DFT results

Compound; System; Theory; Remark; Result
amorphous In-Ga oxide (In:Ga = 1:1); O atom (bonded to 2 In and 2 Ga at 1.93 to 2.20 Å), defect-free, quenched sample 6; HSE06 on r2SCAN geometries; "such values missed their lab check; a learned potential made the glass"; C_Q(¹⁷O) -2.35 MHz
non-crystalline In-Zn oxide of metal composition In:Zn = 1:5; O atom (bonded to 3 Zn at 1.88 to 1.94 Å), defect-free, quenched sample 6; r2SCAN; "such values missed their lab check; a learned potential made the glass; the sign means little, as η is near 1"; "C_Q(¹⁷O) -2.72 MHz; EFG tensor asymmetry 0.94"